{"formula": "magnesium acetylide", "sg": "No. 136", "case": "under biaxial strain of -0.75% in the (110) plane", "xc": "rSCAN", "electron band mass [m_0]": 0.42}
{"formula": "Li₂SnGeS₄", "sg": "No. 8", "case": "under biaxial strain of -0.5% in the (100) plane", "xc": "LDA", "electron band mass [m_0]": 0.45}
{"formula": "FrRbNaSb", "sg": "P-3m1", "xc": "LAK", "electron band mass [m_0]": 0.14}
{"formula": "C₂₀H₁₇ClN₂O₄", "sg": "No. 1", "case": "at p = 2 GPa", "xc": "rVV10", "remark": "doubtful", "electron band mass [m_0]": 5.01}
{"formula": "carbon ditelluride", "sg": "No. 62", "xc": "LDA", "electron band mass [m_0]": 0.82}
{"formula": "CdBi2S4", "sg": "R-3m", "case": "-1.5% uniaxial strain along [1-100]", "xc": "r2SCAN+D3(BJ)", "electron band mass [m_0]": 0.24}
{"formula": "Al₃BAs₃Sb", "sg": "No. 38", "xc": "OFR2", "electron band mass [m_0]": 0.19}
{"formula": "Na₂H₁₆SO₁₂", "sg": "No. 2", "case": "under biaxial strain of +0.75% in the (001) plane", "xc": "r2SCAN+D3(BJ)", "electron band mass [m_0]": 0.52}
{"formula": "ScCuV₂O₇", "sg": "No. 5", "xc": "PBEsol+U", "remark": "doubtful", "electron band mass [m_0]": 1.71}
{"formula": "K₂TeAt₆", "sg": "No. 87", "xc": "OFR2", "electron band mass [m_0]": 0.48}
{"formula": "Pb₄GeSe₅", "sg": "No. 79", "xc": "r2SCAN", "electron band mass [m_0]": 0.26}
{"formula": "LiAl2NbO6", "sg": "R3", "xc": "r2SCAN", "electron band mass [m_0]": 2.47}
{"formula": "GeO", "sg": "Cmce", "xc": "rev-vdW-DF2", "electron band mass [m_0]": 0.39}
{"formula": "CaZn₂O₃", "sg": "No. 71", "xc": "optB88-vdW", "electron band mass [m_0]": 0.28}
{"formula": "Y2S3", "sg": "Fddd", "case": "+1% biaxial strain in the (001) plane", "xc": "PBEsol", "electron band mass [m_0]": 0.44}
{"formula": "ZnHfO₃", "sg": "No. 148", "xc": "PBEsol", "electron band mass [m_0]": 0.39}